## orthorhombic HgMg$_3$TeSe$_3$ [Amm2]
r²SCAN+SOC results
remark: doubtful: it includes the strain energy of another functional's geometry
mixing enthalpy with respect to Amm2 HgMg$_3$Te$_4$ and Amm2 HgMg$_3$Se$_4$: -0.889 meV per atom

## orthorhombic HgMg$_3$Te$_2$Se$_2$ [Amm2]
WC results
remark: doubtful: it includes the strain energy of another functional's geometry
mixing enthalpy with respect to Amm2 HgMg$_3$Te$_4$ and Amm2 HgMg$_3$Se$_4$: 13.81 meV per atom